{"compound": "intermetallic Hf2CoCu3Al2", "space_group": "No. 156", "system": "Cd-on-Cu substitution (next to 3 Al, 3 Co, 1 Cu and 4 Hf), sublattice concentration 1/12", "method": "rev-vdW-DF2", "remark": "doubtful: it includes the strain energy of another functional's geometry", "substitution energy [eV]": 1.18}
{"compound": "cesium tetrabromogallate (CsGaBr4)", "space_group": "No. 62", "system": "(100) face, d_slab = 18.2 Å", "method": "HSE12", "remark": "doubtful: it includes the strain energy of another functional's geometry", "surface energy [J/m2]": 0.06}
{"compound": "beryllium mercury zinc selenide (Be2HgZnSe4)", "space_group": "No. 8", "system": "As-on-Se substitution (next to 3 Be and 1 Zn), 6.25% As substitution", "method": "HSE06", "theoretical widest gap near the Fermi level [eV]": 1.917, "theoretical gap between filled and empty levels [eV]": 0.000}
{"compound": "Ti2CrIr", "space_group": "P4/mmm", "system": "Pt substituting for Ir, 1 in 8", "method": "vdW-DF2", "remark": "doubtful: the result may owe much to the strain of another method's geometry", "density of states within about 0.4 eV of the Fermi level [states/eV per atom]": 0.892, "spin polarisation near the Fermi level [%]": -9.88, "net spin moment of the cell [μB]": 1.638, "largest spin moment on one atom [μB]": 0.269}
{"compound": "palladium selenide (Pd3Se)", "space_group": "No. 63", "method": "r2SCAN-L", "remark": "doubtful: it includes the strain energy of another functional's geometry", "formation energy [eV/atom]": -0.15}
{"compound": "lithium aluminum gallium oxide (Li3AlGa2O6)", "space_group": "No. 12", "system": "neutral vacant Li site (site 2 of 2), relative to the pure elements, supercell of 36 atoms", "method": "MS1", "formation energy [eV]": 5.07}
{"compound": "Ge2Si5C(010) slab", "space_group": "No. 8", "system": "d_slab = 3.7 Å", "method": "HSEsol", "remark": "doubtful: it includes the strain energy of another functional's geometry", "surface energy [J/m2]": 1.06}
{"compound": "vanadium nickel germanide (VNi2Ge)", "space_group": "No. 11", "system": "(010) face, d_slab = 7.6 Å", "method": "HSE06", "remark": "doubtful: it includes the strain energy of another functional's geometry", "surface energy [J/m2]": 1.84}
{"compound": "lanthanum cobalt germanide (LaCoGe)", "space_group": "No. 129", "system": "neutral vacant Ge site, relative to the pure elements, supercell of 24 atoms", "method": "OFR2", "remark": "doubtful: it includes the strain energy of another functional's geometry", "formation energy [eV]": 3.45}
{"compound": "intermetallic ScPtIn2(001) slab", "space_group": "No. 63", "system": "d_slab = 15.1 Å", "method": "HSE06", "work function [eV]": 3.99}
{"compound": "Rb2N3I", "space_group": "P4/mbm", "system": "(100) surface, 6.2 Å film", "method": "HSE06", "electron affinity [eV]": 1.24}
{"compound": "MgSc2Ir", "space_group": "Fm-3m", "method": "r²SCAN", "density of states within about 0.4 eV of the Fermi level [states/eV per atom]": 0.633}
{"compound": "U2N2Te(101) slab", "space_group": "No. 139", "system": "d_slab = 3.7 Å", "method": "HSEsol", "net magnetic moment [μB/atom]": 0.80}
{"compound": "intermetallic Zr2Sn(101) slab", "space_group": "No. 140", "system": "d_slab = 8.7 Å", "method": "optB88-vdW", "work function [eV]": 3.41}
{"compound": "In3Al3P2As4", "space_group": "No. 156", "method": "r2SCAN+D3(BJ)-ATM", "theoretical widest gap near the Fermi level [eV]": 1.122, "theoretical gap between filled and empty levels [eV]": 1.122}
{"compound": "intermetallic Hf4InSn(101) slab", "space_group": "No. 124", "system": "d_slab = 4.3 Å", "method": "HSEsol", "work function [eV]": 4.19}
{"compound": "intermetallic Ti2TaMn3(110) slab", "space_group": "No. 123", "system": "d_slab = 8.4 Å", "method": "N12", "remark": "doubtful: it includes the strain energy of another functional's geometry", "surface energy [J/m2]": 3.13}
{"compound": "Ba2CdZnO2S2", "space_group": "No. 156", "method": "r²SCAN", "hole mass (harmonic mean over directions) [m_e]": 0.742}
{"compound": "Sr3Mn2FeO9", "space_group": "P3m1", "method": "r²SCAN", "lattice constant a [Å]": 5.387, "lattice constant c [Å]": 6.592}
{"compound": "lead cadmium sulfide (Pb4CdS5)", "space_group": "No. 87", "method": "r²SCAN", "mean electron effective mass [m_e]": 0.23}
{"compound": "intermetallic FeNiAl2", "space_group": "No. 123", "system": "Au-on-Ni substitution, sublattice concentration 1/8", "method": "vdW-DF-cx", "remark": "doubtful: it includes the strain energy of another functional's geometry", "substitution energy [eV]": 0.87}
{"compound": "neptunium palladium germanide (NpPd2Ge2)", "space_group": "No. 139", "system": "(100) face, d_slab = 4.1 Å", "method": "HSE06", "remark": "doubtful: the result may have an error that comes from the set-up or the analysis", "largest spin moment on one atom [μB]": 3.798}
{"compound": "zirconium titanium gallium antimonide (Zr3Ti3GaSb2)", "space_group": "No. 189", "method": "MS-PBEl", "remark": "doubtful: it includes the strain energy of another functional's geometry", "formation energy [eV/atom]": -0.71}
{"compound": "titanium vanadium chromium carbide (Ti2V2CrC5)", "space_group": "No. 160", "system": "neutral antisite Ti on the vanadium sublattice (site 2 of 2), 40-site supercell", "method": "PBEsol", "remark": "doubtful: the cells may differ in a second way, such as a distortion that only some of them made, so their differences needn't come from the stated change", "density of states within about 0.4 eV of the Fermi level [states/eV per atom]": 0.425, "spin polarisation near the Fermi level [%]": 3.68, "net spin moment of the cell [μB]": 0.724, "largest spin moment on one atom [μB]": 0.619}